DFT results

Within GGA-PBEsol, the MnP-type PdSi(100) surface (5.5-Å-thick slab) is found to have a surface energy of 1.78 J/m2.
the ScInN2(100) surface (C2/m) (14.5-Å-thick slab) was studied in rev-vdW-DF2 (remark: doubtful: it includes the strain energy of another functional's geometry), where its surface energy equals 2.21 J/m2.
the SnSiO4(010) surface (Cmmm) (6.4-Å-thick slab) was studied in GGA-PBE (remark: doubtful: it includes the strain energy of another functional's geometry), where its surface energy equals 0.88 J/m2.
the Cu2GeTe3(100) surface (Imm2) (8.5-Å-thick slab) was studied in rev-vdW-DF2 (remark: doubtful: it includes the strain energy of another functional's geometry), where its surface energy equals 0.39 J/m2.
Within LDA, the GaAlN2(100) surface (P-4m2) (11.0-Å-thick slab) (remark: doubtful: it includes the strain energy of another functional's geometry) is found to have a surface energy of 2.33 J/m2.
Within r²SCAN, the Y2Ni2BiSb(11-20) surface (R3m) (6.8-Å-thick slab) (remark: doubtful: it includes the strain energy of another functional's geometry) is found to have a surface energy of 1.29 J/m2.
Within r²SCAN, the (11-20) surface of Si2CGe (R3m) (6.9 Å film) (remark: doubtful: it includes the strain energy of another functional's geometry) is found to have a surface energy of 0.73 J/m2.
Within SevenNet-l3i5 (machine-learned potential), the TaTiO4(010) surface (Cmmm) (3.4-Å-thick slab) is found to have a surface energy of 0.78 J/m2.
the ScGaAl2P4(110) surface (P4/mmm) (12.9-Å-thick slab) was studied in SevenNet-0 (machine-learned potential), where its surface energy equals 0.45 J/m2.
Within r²SCAN+D3(BJ), the (001) face of anhydrite (CaSO4) (Cmcm) (7.0-Å-thick slab) (remark: doubtful: it includes the strain energy of another functional's geometry) is found to have a surface energy of 0.55 J/m2.
the Li2ZnSi3(11-20) surface (P3m1) (6.1-Å-thick slab) was studied in optB86b-vdW (remark: doubtful: it includes the strain energy of another functional's geometry), where its surface energy equals 0.94 J/m2.
Within r²SCAN, the IrCoGeSi(100) surface (P21) (9.3-Å-thick slab) (remark: doubtful: it includes the strain energy of another functional's geometry) is found to have a surface energy of 1.68 J/m2.